compound; symmetry; system; functional; result
SrInClBr2; P2_1/m; -1.2% biaxial strain in the (001) plane; MACE-MPA-0 (machine-learned potential); mean atomic volume 36.6 A^3/atom
InGa2P2As; P1; -; r²SCAN+D3(BJ)-ATM; calculated bandgap energy 1.28 eV